Simulation summary

PBE run on rock-salt LaAs [Fm-3m], (110)-oriented surface, 19.7 Å slab finished: near-Fermi-level density of states (DOS, window half-width ≈ 0.2 eV) = 0.219 states/eV per atom
LDA run on Au, (001) film, about 10 Å thick, with Fe for the outermost Au finished: net spin moment = 1.26 μB per atom
PBE+D3(BJ) run on Sn3Se4S2 [P-1], sheet, 1 layer finished: CBM depth below vacuum = 5.16 eV
LDA run on PdNi2Si6 [Fmmm] finished: calculated band-gap energy = 0.00 eV